DFT results

crystal, space group, system, method, remark, result
perovskite F3KMg, "Pm-3m, cubic", "neutral F monovacancy, 40-atom supercell", r2SCAN, -, total spin magnetic moment of the cell 1 μB; largest atomic spin magnetic moment 0.020 μB
S2ScSe2V, "P3m1, trigonal", "neutral S-on-Se antisite defect (next to 3 Sc), 24-atom supercell", HSE06, -, total spin magnetic moment of the cell 3.306 μB; largest atomic spin magnetic moment 1.105 μB
AlNi2O6Sb, "R3, rhombohedral", "neutral Ni monovacancy (site 1 of 2), 40-atom supercell", RPBE, -, total spin magnetic moment of the cell 0.000 μB; largest atomic spin magnetic moment 1.546 μB
Li2PNO6, R32, "Pt substituting for Li, 12.5% Pt", PBE, -, total spin magnetic moment of the cell 1 μB; largest atomic spin magnetic moment 0.725 μB
WMoSe4, P-6m2, "Sc substituting for W, 1 in 4", PBE, doubtful, total spin magnetic moment of the cell 0.179 μB; largest atomic spin magnetic moment 0.041 μB
Al2N3Y, "Cmc2_1, orthorhombic", "Zn atom occupying an Al lattice site, 25% Zn doping", LDA, -, total spin magnetic moment of the cell 0.937 μB; largest atomic spin magnetic moment 0.263 μB
ordered In0.25Al0.75N, "P3m1, trigonal", "neutral N monovacancy (site 1 of 4), 32-atom supercell", HSE06, doubtful, total spin magnetic moment of the cell 1 μB
w-AlN, -, "neutral Al monovacancy, biaxially strained by +1% in the (0001) plane, cell of 36 atoms", AM05, -, total spin magnetic moment of the cell 3.001 μB; largest atomic spin magnetic moment 0.413 μB
tetragonal InTe, -, "Pb atom occupying an In lattice site (4-fold site), on 1 of 16 sublattice sites", LDA, "doubtful: the moment doesn't fit the electron count, so bands are partly filled on this k-mesh", total spin magnetic moment of the cell 0.746 μB; largest atomic spin magnetic moment 0.134 μB
ordered Si2.5Ge1.5C, "C2, monoclinic", "neutral Si monovacancy (site 1 of 3), 30-atom supercell", PBE, "doubtful: the moment doesn't fit the electron count, so bands are partly filled on this k-mesh", total spin magnetic moment of the cell 0.673 μB; largest atomic spin magnetic moment 0.171 μB
CuF8Na4Pd, "P-1, triclinic", "neutral F monovacancy (site 3 of 4), 28-atom supercell", PBEsol+U, -, total spin magnetic moment of the cell 3 μB; largest atomic spin magnetic moment 0.772 μB
ZrO2, Pca21, "Nb substituting for Zr, 1 in 8", PBEsol, -, total spin magnetic moment of the cell 1 μB
Al5N6Sc, "R3, rhombohedral", "C atom occupying a N lattice site (site 4 of 4), on 1 of 12 sublattice sites", vdW-DF2, -, total spin magnetic moment of the cell 1 μB; largest atomic spin magnetic moment 0.478 μB
TeZn, "R3m, rhombohedral", "Cl atom occupying a Te lattice site, biaxial ε_∥ = +2% on (111), 25% Cl", PBE+D3, doubtful, total spin magnetic moment of the cell 0.001 μB; largest atomic spin magnetic moment 0.000 μB
K3NbO9Ta2, "P4/mmm, tetragonal", "neutral F at an interstitial site, 30-atom supercell", optB88-vdW, -, total spin magnetic moment of the cell 1 μB; largest atomic spin magnetic moment 0.466 μB
ordered Mg0.5Zn0.5O, "Cm, monoclinic", "Cu atom occupying a Zn lattice site (site 3 of 3), 11.1% Cu doping", r2SCAN, -, total spin magnetic moment of the cell 1 μB; largest atomic spin magnetic moment 0.676 μB
ordered In0.5Al0.5As0.5P0.5, "Pmm2, orthorhombic", "neutral P monovacancy, 32-atom supercell", PBE, doubtful, total spin magnetic moment of the cell 0.347 μB; largest atomic spin magnetic moment 0.018 μB
CdF4Sr, "R-3m, rhombohedral", "O atom occupying a F lattice site (4-fold site), on 1 of 16 sublattice sites", PBEsol, -, total spin magnetic moment of the cell 1 μB; largest atomic spin magnetic moment 0.760 μB
HfZrO4, P-4m2, "F substituting for O (next to 2 Zr), 6.25% F", PBE, doubtful, total spin magnetic moment of the cell 0.969 μB
AuRb, "Pm-3m, cubic", "Pt atom occupying an Au lattice site, 25% Pt doping", r2SCAN, "doubtful: the moment doesn't fit the electron count, so bands are partly filled on this k-mesh", total spin magnetic moment of the cell 0.846 μB; largest atomic spin magnetic moment 0.684 μB
MgZn2O3, P63mc, "Mn substituting for Zn (site 2 of 2), 1 in 12", PBE, -, total spin magnetic moment of the cell 4.999 μB; largest atomic spin magnetic moment 4.340 μB
ordered InTe0.25Se0.25S0.5, "P3m1, trigonal", "Sb atom occupying a S lattice site (site 2 of 2), on 1 of 8 sublattice sites", LDA, doubtful, total spin magnetic moment of the cell 0.001 μB; largest atomic spin magnetic moment 0.000 μB
ordered In0.5Al0.5As0.5Sb0.5, "Pmm2, orthorhombic", "neutral Sb-on-Al antisite defect, 32-atom supercell", PBE, doubtful, total spin magnetic moment of the cell 0.249 μB; largest atomic spin magnetic moment 0.034 μB
F6SiTl2, "Fm-3m, cubic", "Zn atom occupying a Tl lattice site, on 1 of 8 sublattice sites", PBE, -, total spin magnetic moment of the cell 1 μB; largest atomic spin magnetic moment 0.929 μB